Computed values

r2SCAN gives moganite (SiO2) (ε_[100] = +3%, uniaxial) an E_strained − E_unstrained of 2.243 meV per atom and a uniaxial tensile stress (negative in compression) of 2.261 GPa.
r2SCAN predicts that SnGeSeTe (space group R3m) (+2% biaxial strain in the (10-10) plane) has an E_strained − E_unstrained of 3.369 meV per atom and an average in-plane stress (tensile positive) of 0.971 GPa.
r2SCAN gives Ca5BaO6 (space group #12) (under biaxial strain of +3% in the (001) plane, other dimensions fixed) (remark: doubtful: two programs disagree under PBEsol) an E_strained − E_unstrained of 19.12 meV per atom.
r2SCAN gives ordered Sc0.25Al0.75N (space group #160) (under biaxial strain of -2.25% in the (11-20) plane, other dimensions fixed) an E_strained − E_unstrained of 17.97 meV per atom and an average in-plane stress (tensile positive) of -11.34 GPa.
MEAM (force field) gives Pd7V (space group #139) (+1% isotropic strain within the (110) plane) an E_strained − E_unstrained of 2.601 meV per atom and an average in-plane stress (tensile positive) of 2.840 GPa.
SevenNet-l3i5 (machine-learned potential) predicts that NaCdF3 (space group R3c) (+2% uniaxial strain along [11-20], other dimensions held) has an E_strained − E_unstrained of 1.559 meV per atom and a uniaxial tensile stress (negative in compression) of 1.651 GPa.
SevenNet-l3i5 (machine-learned potential) gives Y4Zn3In (space group R-3m) (-2% biaxial strain in the (11-20) plane) an E_strained − E_unstrained of 5.889 meV per atom and an average in-plane stress (tensile positive) of -2.032 GPa.
PBEsol predicts that alpha-SrSiO3 (-1% isotropic strain within the (010) plane) has an E_strained − E_unstrained of 1.491 meV per atom and an average in-plane stress (tensile positive) of -1.449 GPa.
PET-OMAD-S (machine-learned potential) predicts that NiCoTi2Si2 (space group #160) (under biaxial strain of +3% in the (0001) plane, other dimensions fixed) has an E_strained − E_unstrained of 25.65 meV per atom and an average in-plane stress (tensile positive) of 8.837 GPa.
MACE-MPA-0 (machine-learned potential) predicts that YCo2NiGa4 (space group R-3m) (-0.5% uniaxial strain along [0001]) has an E_strained − E_unstrained of 0.159 meV per atom and a uniaxial tensile stress (negative in compression) of -0.664 GPa.
r2SCAN predicts that Rh8Au (space group I4/mmm) (-1% biaxial strain in the (001) plane) (remark: doubtful) has an E_strained − E_unstrained of 3.665 meV per atom.
SevenNet-0 (machine-learned potential) gives Wadsley–Roth WNb12O33 (-0.5% isotropic strain within the (100) plane) an E_strained − E_unstrained of 0.452 meV per atom and an average in-plane stress (tensile positive) of -1.003 GPa.